First-principles data

rMS-RPBEl gives a substitutional gallium impurity at the tin site in HfZr2SnSe8 (No. 164) (1 of 4 replaced) (remark: doubtful: it includes the strain energy of another functional's geometry) a substitution energy of 0.8 eV.
DFT (PBEsol) gives a substitutional germanium impurity at the zinc site in zinc-blende ZnSe (No. 216) (1 of 16 replaced) a substitution energy of 1.9 eV.
r2SCAN meta-GGA gives a substitutional lead impurity at the gallium site in Co3GaAl3 (No. 166) (1 of 4 replaced) (remark: doubtful) a substitution energy of 2.2 eV.
HSE06 hybrid DFT predicts that a substitutional bromine impurity at the nitrogen site in MoN (No. 156) (1 of 18 replaced) has a substitution energy of 6.4 eV.
DFT-LDA gives Sb substituting for Bi (next to 3 Al and 1 Ga) in GaAlBi2 (R3m) (1 in 14) (remark: doubtful: it includes the strain energy of another functional's geometry) a substitution energy of -0.4 eV.
DFT (PBEsol) gives Mg substituting for In (site 2 of 2) in In2Al3PAs4 (R3m) (1 in 8) a substitution energy of -0.2 eV.
HSE06 hybrid DFT gives a substitutional manganese impurity at the vanadium site in HfVGa (No. 139) (1 of 10 replaced) a substitution energy of 1.9 eV.
DFT (PBEsol) predicts that a substitutional cobalt impurity at the hafnium site in Hf2S (No. 194) (1 of 16 replaced) has a substitution energy of 2.0 eV.
r2SCAN meta-GGA predicts that Cd substituting for Mg in Mg4LaZn8 (C2/m) (1 in 8) has a substitution energy of 0.0 eV.
HSE06 hybrid DFT predicts that a substitutional selenium impurity at the tellurium site (5-fold site) in La4Te7 (No. 35) (1 of 21 replaced) has a substitution energy of -0.5 eV.
rVV10 predicts that a substitutional bromine impurity at the selenium site in ordered MoSSe0.5Te0.5 (No. 187) (1 of 6 replaced) (remark: doubtful) has a substitution energy of 0.9 eV.
r2SCAN meta-GGA predicts that a substitutional phosphorus impurity at the selenium site (site 1 of 6) in CdZn5Se6 (No. 8) (1 of 18 replaced) has a substitution energy of 2.1 eV.